Zr3RuO in Cmcm by DFT-r2SCAN => formation enthalpy -1.43 eV per atom
LaRhAl6 in P4/mmm by DFT-r2SCAN => formation enthalpy -0.59 eV per atom
WMn2Ni9 in P4/mmm by DFT-r2SCAN => total magnetic moment per atom 0.00 μB per atom
Cu3NbTe2S2 in Cmm2 by Boltzmann equation in r2SCAN+rVV10 => relative coherence contribution to the lattice thermal conductivity at 300 K (BTE, r2SCAN) 0.75 %, κL anisotropy (max/min) at 300 K from the r²SCAN phonon BTE 1.13, minimum over directions of the lattice thermal conductivity κl at 300 K from r2SCAN Boltzmann transport 5.78 W/m·K, mode-averaged phonon linewidth normalized by frequency at 300 K in r2SCAN with van der Waals corrections 1.4 %, average lattice thermal conductivity at 300 K (r2SCAN+rVV10) 6.26 W/m·K
In2SnTe in I-42d by r2SCAN+rVV10 => atomic volume 35.9 Å³/atom
Cu2BeGeS4 in I-42m by DFT-HSE06 => theoretical E_gap 1.53 eV
brownmillerite Ba2In2O5, gap: G0W0, wavelength: 589, thickness: 500 by r2SCAN with independent particles and G0W0's gap, at long wavelengths => zero-frequency IPA refractive index n(0) 1.95, Δn(ω→0) in the IPA 0.074
LaSnSbO6 in P312 by a fit to the RPA's screening (on r2SCAN's bands) => inverse screening length 1.40 Å⁻¹
AlV4S8 in F-43m by DFT-r2SCAN => formation enthalpy -1.21 eV per atom
InGaS3 in Cmc21 by r2SCAN, static, by perturbation theory => maximum static SHG coefficient for parallel polarizations 6.46 pm/V, powder average of the second-order non-linear coefficient d at zero frequency 5.32 pm/V
Sn2SeS in P21/m, temperature: 600, bands: hse06, carriers: holes, doping: 19 by phonons at Γ and the response to a field (r2SCAN+rVV10) => static dielectric constant εs (AMSET input) 29.2, effective energy of the polar optical phonons 26 meV
zircon-type YCrO4 by r2SCANh => theoretical direct band gap 1.59 eV, theoretical E_gap with SO coupling 1.51 eV, ρ_calc 4.34 g/cm3, energy relative to competing phases -16 meV atom⁻¹